Calculated properties

non-polar orthorhombic (Pbcn) HfO2 with Mg on 3.12% of the cation sites and compensating vacancies on 1.56% of the O sites, clamped to the polar phase's (001) plane at -2% biaxial strain, in its own lowest orientation, one quasi-random Hf31MgO63 cell by r2SCAN meta-GGA (remark: not checked against measurements) → computed band gap (counting any defect levels) 4.40 eV
rutile TiO2 with 3 Sn for Ti in 8 formula units, one quasi-random cell, stress-free, space group C2 by DFT (PBEsol) (remark: not checked against measurements; functionals give different space groups) → computed band gap 1.89 eV
Hf0.5Zr0.5O2 + 6.25 at.% Sc (cation basis), orthorhombic Pbca, antipolar, with 1.56% of O sites empty to balance the dopant charge, lattice-matched to the polar phase's (001) plane under -3% biaxial strain, own minimum-energy orientation, cation disorder from a single Hf15Zr15Sc2O63 SQS by DFT (PBEsol) (remark: not checked against measurements) → computed band gap (counting any defect levels) 3.59 eV
ZrO2:Ge (Pca2₁, Ge on 6.25% of cation sites), lattice-matched to the polar phase's (001) plane under +3% biaxial strain, own minimum-energy orientation, cation disorder from a single Zr30Ge2O64 SQS by HSE06 on r2SCAN+rVV10 geometries (remark: not checked against measurements) → computed band gap (counting any defect levels) 5.50 eV
wurtzite Al0.75Sc0.25N with B on 8.33% of the cation sites, (0001) film at -2% biaxial strain, one quasi-random Al32Sc12B4N48 cell, uniform polarization reversal through the layered hexagonal structure by HSE06 on r2SCAN+rVV10 geometries → computed band gap (at the transition state) 3.20 eV
zinc blende GaN co-doped with 8.33% Zn and 8.33% Ti on the cation sites, unstressed, disorder represented by a single Ga40Zn4Ti4N48 quasirandom cell by r2SCAN meta-GGA (remark: the same calculation in HSE06 missed its lab check) → computed band gap (counting any defect levels) 1.89 eV
Hf0.5Zr0.5O2 + 6.25 at.% Ga (cation basis), orthorhombic Pbca, antipolar, with 1.56% of O sites empty to balance the dopant charge, lattice-matched to the polar phase's (111) plane under +1% biaxial strain, own minimum-energy orientation, cation disorder from a single Hf15Zr15Ga2O63 SQS by DFT-LDA (remark: not checked against measurements) → computed band gap (counting any defect levels) 3.68 eV
HfO2:Ce (Pca2₁, Ce on 6.25% of cation sites), unstressed, disorder represented by a single Hf30Ce2O64 quasirandom cell by HSE06 on r2SCAN+rVV10 geometries (remark: not checked against measurements) → computed band gap (counting any defect levels) 4.02 eV
HfO2 with the monoclinic P21/c structure and 6.25% cationic substitution by Si, lattice-matched to the polar phase's (001) plane under +3% biaxial strain, own minimum-energy orientation, cation disorder from a single Hf30Si2O64 SQS by DFT-LDA (remark: not checked against measurements) → computed band gap (counting any defect levels) 3.95 eV
a parallel bilayer of BN in Ab Bc stacking, at -2% biaxial strain, sites lettered from the bottom, anions in capitals by HSE06 on r2SCAN+rVV10 geometries (remark: not checked against measurements; the conduction edge is a shallow state that may depend on the vacuum's width) → computed band gap 5.69 eV
ZrO2:Ti (Pca2₁, Ti on 18.8% of cation sites), zero stress, single Zr26Ti6O64 SQS, homogeneous polarization switching via Pbcm, O ions crossing the cation planes by HSE06 on r2SCAN+rVV10 geometries → computed band gap (at the transition state) 4.51 eV
0°-aligned PtSe2-on-HfSe2 heterobilayer in the AbC AbC registry, stacking written from the bottom layer up, anion sites capitalized, lattice mismatch fully accommodated by strain by rev-vdW-DF2 (remark: not checked against measurements) → computed band gap 0.43 eV
Be and Hf co-doped wurtzite AlN (12.5% and 12.5% of cation sites, respectively), unstressed, disorder represented by a single Al36Be6Hf6N48 quasirandom cell by HSE06 hybrid DFT (remark: this method missed its lab check) → computed band gap (counting any defect levels) 3.66 eV
TiO2 (rutile), (001) film, -0.5% epitaxial strain, P42/mnm structure by HSE06 on r2SCAN+rVV10 geometries (remark: not checked against measurements) → computed band gap 3.41 eV
wurtzite Ga0.75Sc0.25N alloyed with Y at 2.08% of the cation sites, no applied stress, one quasirandom Ga35Sc12YN48 supercell, lowest-energy route found for polarity inversion of 48 f.u., path unconstrained by HSE06 on r2SCAN+rVV10 geometries → computed band gap (at the transition state) 3.23 eV
Pca2₁ Hf0.5Zr0.5O2 with 6.25% La on cation sites, compensated by vacancies on 1.56% of O sites, (111) film biaxially strained by -2%, one Hf15Zr15La2O63 SQS, P reversal in 32 f.u., lowest path found, path unconstrained by HSE06 on r2SCAN+rVV10 geometries → computed band gap (at the transition state) 5.26 eV
wurtzite GaN alloyed with Sc at 16.7% of the cation sites, -3% biaxially strained (0001) film, disorder represented by a single Ga40Sc8N48 SQS, concerted polarization flip through the flat-layered hexagonal structure by HSE06 on r2SCAN+rVV10 geometries → computed band gap (at the transition state) 2.66 eV
polar orthorhombic (Pca21) Hf0.5Zr0.5O2 with B on 12.5% of the cation sites and compensating vacancies on 3.12% of the O sites, stress-free, one quasi-random Hf14Zr14B4O62 cell, uniform polarization reversal through the tetragonal structure by HSE06 on r2SCAN+rVV10 geometries (remark: the tetragonal structure is no minimum here, so the path may pass by others) → computed band gap (at the transition state) 5.52 eV
polar orthorhombic (Pca21) ZrO2 with Sn on 12.5% of the cation sites, stress-free, one quasi-random Zr28Sn4O64 cell, uniform polarization reversal through the tetragonal structure by HSE06 on r2SCAN+rVV10 geometries → computed band gap (at the transition state) 5.37 eV
8-formula-unit anatase TiO2 supercell with 6 Ge substituted for Ti, SG C2/m, 1 SQS cell, unstressed by DD-PBE0 on r2SCAN+rVV10 geometries (remark: not checked against measurements) → computed band gap 5.03 eV
wurtzite ZnO alloyed with Ca at 8.33% of the cation sites, (0001) film, +2% biaxial strain, one Zn44Ca4O48 SQS by HSE06 on r2SCAN+rVV10 geometries (remark: this method missed its lab check) → computed band gap (counting any defect levels) 2.79 eV
anatase TiO2 supercell of 8 formula units with 1 Sc and 1 V substituting for Ti, minimum-energy configuration among those examined, no residual stress, sp. gr. P-42m by DFT (PBEsol) (remark: not checked against measurements) → computed band gap 1.87 eV
4L MoS2 (AbA/BcB/CbC/BcB), anion positions in capital letters, lowest atomic plane first by r2SCAN+rVV10 (remark: not checked against measurements) → computed band gap 1.12 eV
monoclinic (P21/c) HfO2 with Al on 6.25% of the cation sites and compensating vacancies on 1.56% of the O sites, with the dopants filling adjacent cation planes in turn, normal to the polar phase's c axis, stress-free, Hf30Al2O63 cell by r2SCAN+rVV10 (remark: not checked against measurements) → computed band gap (counting any defect levels) 4.57 eV